LDA predicts that Si/Ce co-doped tetragonal ZrO2 (P42/nmc) with 6.25% Si and 6.25% Ce on the cation sites (zero pressure, one Zr28Si2Ce2O64 SQS) (remark: the same calculation in r2SCAN+rVV10 missed its lab check) has a ΔE relative to the polar Pca2_1 phase of -109.5 meV per formula unit.
PBEsol predicts that Ba/Ta co-doped tetragonal Hf0.5Zr0.5O2 (P42/nmc) with 3.12% Ba and 6.25% Ta on the cation sites (zero pressure, one Zr15Hf14Ta2BaO64 SQS) (remark: the same calculation in r2SCAN+rVV10 missed its lab check; the tetragonal cell is distorted, and is tetragonal only on average) has a ΔE relative to the polar Pca2_1 phase of 33.1 meV per formula unit.